SnGeSSe (Pm, monoclinic), +3% biaxial strain in the (001) plane by GLLB-SC (remark: doubtful) -> electron band mass 0.38 m_e
Sc₃InAlN₅ (R3m, rhombohedral), +3% biaxial strain in the (0001) plane, other dimensions held by r²SCAN -> electron band mass 0.46 m_e